DFT results

Hf5Se3S (space group Cm) by DFT (LDA) (remark: doubtful: it includes the strain energy of another functional's geometry) → formation energy -1.13 eV/atom
NiCdF6 (space group R-3) by rMS-RPBEl (remark: doubtful: it includes the strain energy of another functional's geometry) → formation energy -1.58 eV/atom
In₂Zn₂O₅ (space group #164) by r²SCAN+rVV10 → formation energy -1.61 eV/atom
ordered InAs₀.₈₇₅Sb₀.₁₂₅ (space group #115) by GAM → formation energy -0.10 eV/atom
BaTl₂Se₂O₈ (space group #166) by DFT (LDA) (remark: doubtful: it includes the strain energy of another functional's geometry) → formation energy -1.45 eV/atom
NbRu5Ge4 (space group P4/mmm) by PET-OMat-S (machine-learned potential) → formation energy -0.23 eV/atom
Rb₂ZnHgF₆ (space group #225) by DFT (LDA) → formation energy -2.46 eV/atom
ZnTiGa₂ (space group #123) by PET-MAD-S 1.6 (machine-learned potential) → formation energy -0.40 eV/atom
PdAu2Sn4 (space group R-3m) by DFT (LDA) (remark: doubtful: it includes the strain energy of another functional's geometry) → formation energy -0.20 eV/atom
ZrPdNi₂Si₄ (space group #6) by SevenNet-l3i5 (machine-learned potential) → formation energy -0.57 eV/atom
LiBi₂NbO₆ (space group #146) by BEEF-vdW → formation energy -1.94 eV/atom
PbTiH₄ (space group #166) by RPA@r²SCAN (remark: doubtful: it includes the strain energy of another functional's geometry) → formation energy 0.16 eV/atom
LaCdPTe (space group #166) by DFT-r2SCAN → formation energy -1.05 eV/atom
Ca₅Ga₄Pb (space group #123) by r²SCAN+rVV10 → formation energy -0.52 eV/atom
La₄ZnAg₂Ga (space group #166), ordered R3̄m structure with 50% unlike-atom pairs by PET-OMAD-S (machine-learned potential) → formation energy -0.43 eV/atom
Cd₃Mg₅Se₄Te₄ (space group #160) by DFT-r2SCAN → formation energy -1.01 eV/atom
MnB₄ (space group #71) by PET-OMat-S (machine-learned potential) → formation energy -0.26 eV/atom
TiCoCu (space group #129) by RPA@PBEsol (remark: doubtful: it includes the strain energy of another functional's geometry) → formation energy -0.15 eV/atom
Zr₆ZnSb₂ (space group #189) by DFT-r2SCAN → formation energy -0.62 eV/atom
Ta₂Co₂GeSi (space group #26) by r²SCAN+rVV10 → formation energy -0.55 eV/atom
Co2Mn3 (space group C2/m) by AM05 (remark: not the ground state; doubtful: it includes the strain energy of another functional's geometry) → formation energy 0.00 eV/atom
Sr₂CdAl₇ (space group #115) by DFT-PBEsol → formation energy -0.23 eV/atom
V₂WMn₂ (space group #166) by RPA@r²SCAN → formation energy -0.06 eV/atom
CaOF (space group #12) by DFT-PBEsol → formation energy -2.99 eV/atom